a free-standing (-111) film of 6 cation layers cut from monoclinic (P21/c) HfO2, with 2 H2O taken up on each face, doped with 2 N for O and 1 O vacancy per 44 Å² cell, dopants in the second cation layer by r2SCAN+rVV10 (remark: not checked against measurements; sensitive to the arrangement of H) -> change in vacuum-level discontinuity on dopant incorporation (surface near the dopants minus remote surface) 0.32 eV
a free-standing (101) film of 6 cation layers cut from tetragonal (P42/nmc) HfO2, indexed on a 3.6 × 3.6 × 5.2 Å cell, with 2 H2O taken up on each face, doped with 2 Gd for Hf and 1 O vacancy per 45 Å² cell, dopants in the middle layers by PBEsol on r2SCAN+rVV10 geometries (remark: not checked against measurements; the doped film is only metastable; sensitive to the arrangement of H; its sign can depend on which middle layer the dopants took) -> vacuum-level shift on doping at the face where the level was initially higher minus that at the face where it was initially lower 0.74 eV
substrate-free Hf0.5Zr0.5O2 film 6 cation layers thick, cut parallel to the (-111) plane of the monoclinic P21/c crystal, Hf and Zr in alternate planes, with 2 H2O taken up on each face, doped with 2 Gd for Hf and 1 O vacancy per 44 Å² cell, dopants in the outermost cation layer at the face with the higher vacuum level before doping by r2SCAN+rVV10 (remark: not checked against measurements; sensitive to the arrangement of H) -> vacuum-level shift on doping at the face where the level was initially higher minus that at the face where it was initially lower -1.51 eV